First-principles data

| Crystal | System | Method | Remark | Energy of the deepest minimum found relative to the separated reactants [eV] | Reaction energy from the strongest-bound state located to the separated products [eV] |
|---|---|---|---|---|---|
| InF3(01-12) | ligand transfer F* + GeCl4 → Cl* + GeFCl3, which hands Cl to a top In atom (originally bonded to 6 F), 1.17 nm² supercell | r2SCAN+rVV10 | not checked against measurements | -1.00 | 0.76 |
| amorphous AlF3 model | ligand transfer F* + Zn(C2H5)2 → C2H5* + ZnF(C2H5), which hands C2H5 to a top Al atom (originally bonded to 5 F), 1.39 nm² supercell | HSE06-D3(BJ)//r2SCAN+rVV10 | not checked against measurements; one site of one small amorphous model | -1.43 | 2.07 |
| amorphous HfO2 with 6.7 F per nm² | ligand transfer F* + BBr3 → Br* + BFBr2, which hands Br to a top Hf atom (originally bonded to 5 F and 1 O), 1.19 nm² cell | r2SCAN+rVV10 | not checked against measurements; one patch of a glass that a learned potential made; the surface is metastable, as it has a lower form | -1.91 | 1.47 |
| amorphous HfOF2 model | ligand transfer F* + SiCl2(CH3)2 → Cl* + SiFCl(CH3)2, which hands Cl to a top Hf atom (originally bonded to 6 F), 1.39 nm² supercell | r2SCAN+rVV10 | not checked against measurements; one site of one small amorphous model | -1.42 | 1.21 |